{"compound": "Ta2V3", "space_group": "Fmmm", "system": "at 8 GPa", "method": "rev-vdW-DF2", "calculated VBM–CBM gap [eV]": 0.00}
{"compound": "intermetallic CdAg₃", "space_group": "P6̄m2, #187", "method": "r2SCAN meta-GGA", "formation energy per atom [eV atom⁻¹]": -0.01}
{"compound": "intermetallic CaPd₂Pt₂Ag", "space_group": "Imm2, #44", "method": "r2SCAN meta-GGA", "mean density of states in a window of roughly ±0.2 eV centred on E_F [states/eV per atom]": 0.551, "Hill shear modulus [GPa]": 57.12, "aggregate Young's modulus Y (VRH) [GPa]": 151.1, "ν (Hill average)": 0.322, "longitudinal wave speed c_L in a polycrystal [km/s]": 4.308, "v_t (polycrystal) [km/s]": 2.206}
{"compound": "ordered Ge₀.₅Si₀.₅C", "space_group": "P6̄m2, #187", "system": "uniaxial strain ∥ [112̄0]: +1%", "method": "M11", "calculated VBM–CBM gap [eV]": 6.44}
{"compound": "Mg₂Zn₃S₄Se", "space_group": "I4̄m2, #119", "method": "r2SCAN meta-GGA", "remark": "without LO-TO splitting", "highest Γ-point phonon frequency [cm^-1]": 401}
{"compound": "YAl3O6", "space_group": "R3", "system": "+2.25% uniaxial strain along [0001]", "method": "r2SCAN meta-GGA", "lowest optical phonon frequency at Γ (imaginary shown as negative) [cm^-1]": 168.7, "average high-frequency dielectric constant": 3.470, "direction-averaged n(0)": 1.863, "extraordinary minus ordinary refractive index": -0.027}
{"compound": "LaPdIn2", "space_group": "Cmcm", "method": "DFT-LDA", "mean density of states in a window of roughly ±0.4 eV centred on E_F [states/eV per atom]": 0.596}
{"compound": "Ti₂ZrS₃Se₃", "space_group": "P3m1, #156", "system": "under an applied pressure of 2 GPa", "method": "optPBE-vdW", "calculated VBM–CBM gap [eV]": 0.00}
{"compound": "Pt₃NbSe₂Te₆", "space_group": "P3m1, #156", "method": "r2SCAN-L", "remark": "doubtful: it includes the strain energy of another functional's geometry", "formation energy per atom [eV atom⁻¹]": -0.16}
{"compound": "intermetallic AlHf₂Ti", "space_group": "P4/mmm, #123", "system": "keeping the HgHf₂Ti lattice", "method": "HSE06 hybrid DFT", "mean density of states in a window of roughly ±0.2 eV centred on E_F [states/eV per atom]": 0.739, "average band velocity magnitude at E_F [10⁵ m/s]": 4.067}
{"compound": "ZrGaAl2", "space_group": "I4/mmm", "method": "r2SCAN meta-GGA", "mean density of states in a window of roughly ±0.2 eV centred on E_F [states/eV per atom]": 0.291, "average band velocity magnitude at E_F [10⁵ m/s]": 7.164, "direction-averaged Drude plasma frequency [eV]": 4.927, "ħω_p,ab [eV]": 5.111, "bare c-axis plasma frequency ω_p,c [eV]": 4.538, "bulk resistivity × MFP, directional mean [10⁻¹⁶ Ω m²]": 15.73}
{"compound": "intermetallic MnGa₂In₆", "space_group": "P6̄2m, #189", "method": "DFT-LDA", "magnetization M [Bohr magnetons per atom]": 0.41}